Simulation summary

We ran HSE06+D3(BJ)//r2SCAN+rVV10 on a cluster of 6 Ti atoms on a WS$_{2}$ monolayer (non-reacted adsorption configuration) (remark: the same calculation in r2SCAN+rVV10 missed its lab check; rests on an intact structure that is metastable against reacting with the surface; the program warned about an electronic state) and found that its energy of the heaped or upright form less the flat-lying form is -0.39 eV. When substitutional Ce on the Hf site at the 90° head-to-tail (011) domain wall of orthorhombic Pca2_1 HfO$_{2}$ (one defect of charge 0 per 74 Å² of twin boundary, at (0, 0, 0) in the nonpolar parent cell, b and c swapped across the boundary by (a,c,b)) is calculated with r2SCAN on r2SCAN+rVV10 geometries (remark: not checked against measurements; the wall slides freely from some places), the binding energy to the wall (positive if they attract) is 0.081 eV.